Calculated properties

Within r2SCAN+rVV10, Sc5ZnSb3 [P63/mcm] is found to have an average energy of a set of vacancies of 1.13 eV. Ga3AsS3 [Pc] was studied in r2SCAN meta-GGA, where its electronic dielectric permittivity εel (r2SCAN meta-GGA) equals 6.60. orthorhombic perovskite LaScO3 was studied in GGA-PBEsol, where its incompressibility equals 167 GPa. Within HSEsol, Ba16Al7TiGeSb7S40 [Cm] is found to have a theoretical band gap of 2.0 eV.